formula & space group & system & functional & remark & surface energy per unit area [J m⁻²] \\
\hline
Zr$_{5}$Pb$_{3}$(0001) slab & P6$_{3}$/mcm & - & DFT-r2SCAN & - & 1.36 \\
SrCaMgTeO$_{6}$(11$\bar{3}$) slab & Pc & - & DFT-r2SCAN & - & 1.43 \\
FePt5 & Cmmm & (151) surface & DFT-r2SCAN & - & 2.03 \\
Hg$_{3}$In$_{2}$Se$_{5}$S(01$\bar{1}$5) slab & R3 & - & r2SCAN+rVV10 & - & 0.47 \\
Mg3Mn4Si4 & Immm & (001) surface & DFT-r2SCAN & - & 1.28 \\
rock-salt CdTe(311) slab & Fm$\bar{3}$m & - & r2SCAN+rVV10 & perhaps lowered by a distortion & 0.40 \\
LaNi2GeSb & P4/nmm & (100) surface, no spin & DFT-r2SCAN & - & 1.18 \\
Pd$_{4}$Au(001) slab & Immm & - & DFT-r2SCAN & - & 1.56 \\
Ti$_{2}$MoGe$_{2}$(111) slab & P4/mbm & - & DFT-r2SCAN & - & 1.92 \\
Heusler Ru$_{2}$FeSi(111) slab & - & - & DFT-r2SCAN & - & 3.00 \\
Sn$_{5}$W$_{8}$O$_{22}$(10$\bar{1}$0) slab & P6$_{3}$/m & - & DFT-r2SCAN & - & 0.62 \\
TmPd6Bi (331) surface & Fm-3m, #225 & - & DFT-r2SCAN & - & 1.40 \\